## HSn₃, nanosheet
DFT (PBE) results
lattice constant a: 4.688 Å
height between the outermost atoms: 11.99 Å

## MoS₈TaW₂ (space group Pmm2, #25), Cl_S (next to 2 Ta and 1 W), substitution level 1/16
r2SCAN+D3(BJ) results
lattice constant a: 3.201 Å
lattice constant b: 12.31 Å
lattice constant c: 5.554 Å
mean distance from the doped site to its 3 nearest neighbours: 2.494 Å
change in volume per atom: -0.064 %